* amorphous InGaZnO4, O atom (bonded to 2 Ga and 1 Zn; 2.78 Å from the defect) at an O vacancy holding one H (charge +1; as H on metal; the missing O was bonded to 2 Ga and 1 Zn; nearest metals Ga at 1.8 Å, Zn at 2.0 Å, Ga at 2.8 Å, Zn at 3.2 Å and In at 3.3 Å): r2SCAN (remark: not checked against measurements; a learned potential made the glass; without the cell's charged background, about 0.2 eV higher per unit of positive charge; with the core hole its sign may differ) O 1s BE shift (initial state only) vs. mean O BE of the defect-free film 0.04 eV, O 1s binding energy shift without final-state effects, relative to the same atom in the absence of the defect -0.09 eV